We ran HSE06 on r2SCAN geometries on the O atom (of those within 4 Å) whose 1s level changes most at an O vacancy (charge 0) in amorphous InGaZnO4 (cooled at 270 K/ps) (remark: such values missed their lab check; a learned potential made the glass; some sites may ionize in a larger cell; some sites aren't minima in HSE06; some sites include a lasting rearrangement of the glass) and found that its mean abs(C_Q) of ¹⁷O over 32 sites is 3.82 MHz, its 32-site minimum of the magnitude of C_Q = eQV_zz/h for O-17 is 1.35 MHz, its 32-site maximum of the magnitude of C_Q = eQV_zz/h for O-17 is 6.23 MHz, its 1σ variation over 32 sites in the unsigned ¹⁷O NMR quadrupolar coupling C_Q is 1.41 MHz, its average absolute ¹⁷O quadrupole coupling constant C_Q for the 3 sites where O is bonded to 2 Ga and 1 Zn is 4.69 MHz and its size of the quadrupole coupling C_Q of ¹⁷O (mean over the 3 sites where it's bonded to 2 In, 1 Ga and 1 Zn) is 2.54 MHz.
When the reaction Hf(OiPr)4 → C12H27HfO4* + H* (by C-H scission; Hf(OiPr)4 = tetraisopropoxohafnium) at a full inhibitor layer of bis(dimethylamino)dimethylsilane (bound by SiMe2(NMe2)2 → SiC4H12N* + C2H6N*; 1.3 per nm²) on bare W(110) slab (1.48 nm² cell, gas at 10 Pa) is calculated with transition-state theory on optB88-vdW//r2SCAN+rVV10 (remark: not checked against measurements; an unconfirmed saddle; assumes that the H is carried off; the inhibitors move aside, over an unknown barrier; with estimated vibrations), the log10 of net reaction events per site per second at 150 °C, disregarding competing reactions is -8.8, the log10 of net reaction events per site per second at 250 °C, disregarding competing reactions is -8.4 and the log10 of net reaction events per site per second at 350 °C, disregarding competing reactions is -8.0.
When a Zn atom (bonded to 4 O at 1.98 to 2.07 Å; 0.5 Å into the ZnO from the interface) in a stack of ZnO(11$\bar{2}$0) with an amorphous Al$_{2}$O$_{3}$ overlayer is calculated with PBEsol ΔSCF on HSE06 geometries (remark: atoms' shifts narrowly missed their lab check; one small model of the interface), the Zn 2p binding energy shift relative to the average inside the ZnO layer is 0.34 eV, the zinc 2p binding energy shift excluding final-state effects, measured from the average line inside the ZnO is 0.11 eV and the screening contribution to the Zn 2p binding energy shift relative to the average in the ZnO interior is 0.23 eV.
We ran r2SCAN+rVV10 on the etch step (*Si)2(*SiBr)SiBr + HF(g) → (*Si)2(*SiBr)SiF + HBr(g) (HF replacing Br) on Si(100)-(2×1), with one Br on each dimer atom (1.18 nm² cell) (remark: its k-points omit Γ, so the gap may be too wide) and found that its E$_{HOMO}$ − E$_{vac}$ of the slab before reaction is -5.95 eV, its energy of the lowest unoccupied state of the initial slab, referenced to vacuum is -4.47 eV and its position of the slab's highest occupied electronic level after the step and loss of any gaseous product (vacuum level set to zero) is -6.03 eV.
We ran PBE0-D3(BJ) on the gas-phase reaction TaF4Cl → TaF4 + Cl and found that its bond strength as the dissociation enthalpy at T = 298 K is 411.1 kJ mol⁻¹ and its reaction entropy at 298 K and 1 bar is 136 J/(mol K).
We ran PBEsol on r2SCAN+rVV10 geometries on La-doped rutile TiO$_{2}$ with 2 La replacing Ti and 1 O vacancy per 16 formula units (lowest arrangement found, stress-free, space group P1, the ideal rutile cell's axes a ≤ b) (remark: not checked against measurements; the rutile cell is partly reconstructed; the rutile cell can't hold a distortion that may lower it) and found that its average Born effective charge of Ti along the a axis is 5.47 e, its average Ti Born charge Z* parallel to b is 5.52 e, its average Born effective charge of Ti along the c axis is 6.36 e, its average Born effective charge of La along the a axis is 4.05 e, its average La Born charge Z* parallel to b is 4.18 e and its average Born effective charge of La along the c axis is 5.11 e.
When dissociative electron attachment to gas-phase TiF$_{2}$Cl$_{2}$ yielding Cl⁻ and TiF$_{2}$Cl is calculated with ωB97M-V//ωB97X-D3(BJ) (remark: not checked against measurements), the thermodynamic energy threshold E$_{thr}$ at 0 K is 0.18 eV.
When the $\mathrm{Os_{C}}$ defect in carbon in Fd$\bar{3}$m (in its lowest form at each charge) is calculated with HSE06, the relaxation volume at charge -1, Fermi level at the top of the valence band is 14.2 Å3, the ΔV$_{rel}$ (q = -1, E$_{F}$ = E$_{C}$) is 13.4 Å3, the strain derivative of the defect formation energy, dE_f/dε, for biaxial tension in the (001) plane, q = -1, E$_{F}$ at the VBM is -736 meV/%, the strain sensitivity of the defect formation energy under [110] uniaxial tensile stress, signed minimum over orientations (q = -1, Fermi level at VBM) is -385 meV/% and the maximum strain derivative of the defect formation energy over orientations, uniaxial tension along [110], charge state -1, Fermi level at the VBM is -344 meV/%.
When a freestanding (110)-oriented tetragonal ZrO$_{2}$ (P42/nmc) thin film with a thickness of 6 cation layers (indexed on a 3.6 × 3.6 × 5.2 Å cell, with 1 × (3 O replaced by 2 N) on each face per 26 Å² cell) is calculated with one-shot HSE06 on r2SCAN+rVV10 orbitals and geometries (remark: not checked against measurements), the parent bulk phase energy with the monoclinic (P21/c) bulk set to zero is 96.6 meV per cation.
When an In atom (bonded to 5 O at 2.05 to 2.44 Å) in amorphous In2O3 (defect-free, quenched sample 4) is calculated with LAK on r2SCAN geometries (remark: such values missed their lab check, which had only other elements; a learned potential made the glass), the ¹¹⁵In quadrupolar coupling constant C_Q is 150 MHz.
When the reaction C2H5* → CH3* + CH2* on Ni/Si-terminated NiSi(111) is calculated with optB88-vdW//rev-vdW-DF2 (remark: the same calculation in rev-vdW-DF2 missed its lab check), the barrier height from the adsorbed reactant to the transition state is 2.28 eV.
We ran r2SCAN+rVV10 on one triplet O2 molecule in organosilicate glass (SiCOH) with one methyl group to each Si (modelled as Si22C22O33H66) (remark: not checked against measurements; the glass is a bond-switching model; the search can miss sites where the gas takes an electron or reacts) and found that its insertion energy at the most favorable site (from the gas phase, negative when bound, median across 5 cells) is -0.23 eV and its E$_{sol}$ + ΔZPE (lowest-energy site, free-gas reference, negative if bound, median of 5 cells) is -0.21 eV.
We ran ωB97M-V//r2SCAN+rVV10 on the reaction N-H* + Ru(PhEt)(Et-chd) → N-Ru(Et-chd)(PhEt·H)* (Ru(PhEt)(Et-chd) = (1-ethyl-1,4-cyclohexadiene)(ethylbenzene)ruthenium) at a full inhibitor layer of acetic acid (bound by AcOH + NH2* → C2H3O2* + NH3; 4.3 per nm²) on amorphous Si$_{3}$N$_{4}$ with surface densities of 4.3 NH$_{2}$ and 4.3 NH per nm² (1.16 nm² cell) (remark: not checked against measurements; crowded by its periodic images; its edge-sharing tetrahedra may be unusually reactive; one patch of a glass that a learned potential made; the slab has a lower form) and found that its activation barrier from the adsorbed state is 3.63 eV.
When ZrMoSi in Pnma (r2SCAN structure, axes b < a < c) is calculated with HSE06 + Boltzmann transport with a constant mean free path (remark: the same calculation in r2SCAN missed its lab check; a component's sign depends on the scattering that is assumed), the ordinary R$_{H}$ at 295 K (H ∥ a, low-field limit, negative if electron-like) is 3.19 ×10⁻¹⁰ m³/C, the low-field ordinary Hall constant at 295 K for a field applied along the b direction (positive if hole-like) is -2.76 ×10⁻¹⁰ m³/C, the weak-field ordinary Hall constant at 295 K for a c-axis field (positive if hole-like) is 5.18 ×10⁻¹⁰ m³/C and the ordinary Hall coefficient R$_{0}$ in the weak-field limit at 295 K, averaged over directions (negative for electron-like carriers) is 1.87 ×10⁻¹⁰ m³/C.
When the $\mathrm{Ag_{Ga}}$ defect in wurtzite gallium nitride in P6$_{3}$mc (in its lowest form at each charge) is calculated with HSEsol (remark: not checked against measurements), the (-1/-2) charge transition level above the VBM is 1.91 eV, the pressure coefficient of ε(-1/-2) − E$_{V}$ is 10 meV/GPa and the pressure coefficient of the depth of the (-1/-2) charge transition level below the conduction band edge is 27 meV/GPa.
We ran HSE06 on r2SCAN geometries on a Zn atom (bonded to 4 O; 3.99 Å from the defect) at interstitial H (charge -1; as H on metal; nearest metals Zn at 1.6 Å, Zn at 1.9 Å, Zn at 2.6 Å, Zn at 2.8 Å and Zn at 2.9 Å) in amorphous In-Ga-Zn-O (In:Ga:Zn = 1:1:4) (remark: such values missed their lab check; a learned potential made the glass; usually not the lowest form at this charge; includes a lasting rearrangement of the glass) and found that its ⁶⁷Zn NQCC (C_Q) is -20.4 MHz.
We ran ωB97M(2)//PBE0-D3(BJ) on the gas-phase reaction Al(CH2CHCH2)(N(CH3)2)2 → Al(CH2CHCH2)(N(CH3)2) + N(CH3)2 (remark: not checked against measurements) and found that its Δ$_{r}$H(298 K) is 394.0 kJ mol⁻¹.
We ran r2SCAN on r2SCAN+rVV10 geometries on the reaction Si-O + HF → Si-F + H-O of one molecule with one Si-O bond in amorphous Al$_{2}$SiO$_{5}$ network (at one 1.72 Å bond picked for a low transition state, with the attacked Si bonded to 5 O, and the leaving O to 1 Si and 2 Al at angles of 98° and 132° to the bond) (remark: the same calculation in r2SCAN+rVV10 missed its lab check on reaction energies; a learned potential made the glass; the search is unsure in glasses with a metal; the molecule splits at another bond first) and found that its reaction energy relative to the gas-phase molecule and the pristine glass (negative = exothermic) is -0.42 eV.
When the gas-phase reaction Al(CH3CH(CH2)CH3)2Cp → AlH(CH3CH(CH2)CH3)Cp + CH3C(CH2)CH3 is calculated with transition-state theory on ωB97M(2)//PBE0-D3(BJ) with Lindemann falloff (remark: the same calculation in ωB97M-V missed its lab check on main-group rates), the log10 of the rate constant in s⁻¹ at 300 °C in 100 Pa of N$_{2}$ is 0.3.
When one impact of a neutral 25 eV Cl atom on pristine ($\bar{1}$11) facet of m-HfO$_{2}$ (incident along the normal, aimed at a point 0.1 Å from the highest Hf atom, on a line that passes 1.69 Å from O at the top and 0.10 Å from Hf 0.9 Å below the top, slab at 0 K, depths below the host's highest atom, negative above it) is calculated with r2SCAN molecular dynamics (remark: one trajectory, not a mean), the projectile depth d(t = 0.8 fs) is -3.51 Å, the projectile depth d(t = 6.2 fs) is -2.88 Å, the projectile depth d(t = 11.5 fs) is -2.25 Å, the projectile depth d(t = 16.8 fs) is -1.62 Å, the projectile depth d(t = 22.3 fs) is -0.99 Å and the projectile depth d(t = 28.5 fs) is -0.56 Å.
We ran r2SCAN+rVV10 on one Ir atom on free-standing monolayer 1H-MoS2 with one S vacancy in the upper face, at 2% biaxial tension (at the transition state for passing through) and found that its energy cost of deforming the sheet is 4.67 eV.
We ran scalar-relativistic CCSD(T) on an isolated pair of neutral Sc atoms (lowest electronic state found, relative to the separate atoms) (remark: not checked against measurements) and found that its pair potential V(r) at r = 1.2 Å is 35.72 eV, its pair potential V(r) at r = 1.3 Å is 23.83 eV, its pair potential V(r) at r = 1.4 Å is 15.61 eV, its pair potential V(r) at r = 1.5 Å is 10.06 eV, its pair potential V(r) at r = 1.6 Å is 6.300 eV and its pair potential V(r) at r = 1.8 Å is 2.287 eV.
We ran ωB97M-V//ωB97X-D3(BJ) on CrS$_{2}$⁺(g) dissociating from its rearranged geometry to CrS(g) and S⁺(g) (remark: not checked against measurements; unsure, as CCSD(T) disagrees; spin-contaminated) and found that its dissociation energy D_0 is 7.07 eV.
We ran LAK ΔSCF on r2SCAN geometries on a Ga atom (neighbours O at 1.89, 1.98, 2.06 and 2.18 Å; H at 1.65 Å; nearest metal Zn at 2.81 Å; 1.65 Å from the defect) at interstitial H (charge -1; as H on metal; nearest metals Ga at 1.6 Å, Zn at 2.0 Å, Ga at 2.6 Å, Ga at 2.9 Å and Ga at 3.0 Å) in amorphous In-Ga-Zn-O (In:Ga:Zn = 1:3:2) (remark: not checked against measurements; a learned potential made the glass; usually not the lowest form at this charge; without the cell's charged background, about 0.2 eV higher per unit of positive charge) and found that its ΔE$_{B}$(Ga 2p) with respect to the pristine-film Ga average is -0.08 eV.
We ran transition-state theory on r2SCAN+rVV10 on butanoic acid adsorbed on pristine (100) surface of TiN (1.16 nm² cell, gas at 10 Pa) (remark: not checked against measurements) and found that its base-10 logarithm of the equilibrium fractional coverage of the intact adsorbate at 250 °C, without reactions is -1.1.
When the cyclic adsorbate cyclo[CH(CH$_{3}$)CH$_{2}$CH$_{2}$CH$_{2}$CH$_{2}$] on an Ir(211) slab is calculated with detailed balance with unit sticking on rev-vdW-DF2 (remark: this method missed its lab check on binding energies), the base-10 logarithm of the desorption rate constant in s⁻¹ at 200 °C is 7.3, the base-10 logarithm of the desorption rate constant in s⁻¹ at 300 °C is 8.9 and the base-10 logarithm of the desorption rate constant in s⁻¹ at 400 °C is 10.0.
We ran B2GP-PLYP-D3(BJ)//ωB97X-D3(BJ) on the dissociative attachment process e + SiH$_{3}$(NiPr$_{2}$) → H + SiH$_{2}$(NiPr$_{2}$)⁻ in the gas phase (remark: not checked against measurements) and found that its thermodynamic energy threshold E$_{thr}$ at 0 K is 2.71 eV.
When the TiBr$_{4}$* + AlI$_{2}$* ⟶ AlBrI$_{2}$* + TiBr$_{3}$* step at the Al-terminated γ-TiAl (110) slab is calculated with harmonic transition-state theory on RPBE//rev-vdW-DF2 (remark: may include the slab's own magnetism; further bonds break past the saddle), the log10 of the forward rate coefficient in s⁻¹ per surface site at 200 °C, for unit coverages of the reactants is 8.3, the log10 of the forward rate coefficient in s⁻¹ per surface site at 300 °C, for unit coverages of the reactants is 9.1, the log10 of the forward rate coefficient in s⁻¹ per surface site at 400 °C, for unit coverages of the reactants is 9.6 and the base-10 logarithm of the per-site reverse rate constant in s⁻¹ at 300 °C and unit coverages is 9.8.
When the gas-phase ion-pair formation e⁻ + GeH2(NMe2)2 → GeH(NMe2)2⁺ + H⁻ + e⁻ is calculated with r2SCAN-D4//ωB97X-D3(BJ) (remark: not checked against measurements), the thermodynamic energy threshold E$_{thr}$ at 0 K is 8.48 eV.
When Ta on C's site in 4H-SiC in P63mc (on the 2a site with 4 Si neighbours at a mean 1.89 Å) is calculated with HSE06 (remark: a further charge may be stable), the highest stable defect charge state is 3 e and the minimum stable charge state is -1 e.
When 3C-SiC (F-43m) with Bi on 3.12% of the C sites (1.5×10²¹ cm⁻³) (periodic array of neutral dopants, at the undoped r2SCAN lattice, no spin-orbit coupling) is calculated with HSE06 on r2SCAN geometries (remark: this method missed its lab check), the Drude effective mass of the dopant-free host with as many conduction electrons, modelled with rigid bands is 0.362 m0 and the rigid-band unscreened plasma energy of the pristine host at equal electron density is 2.40 eV.
We ran r2SCAN on lanthanum–germanium co-doped tetragonal ZrO$_{2}$ (P42/nmc), on 6.25% and 3.12% of cation sites respectively, with 1.56% of O sites vacant as compensation (stress-free, one quasi-random Zr29La2GeO63 cell) (remark: not checked against measurements; the tetragonal cell is distorted, and is tetragonal only on average) and found that its direction-averaged optical permittivity is 4.99.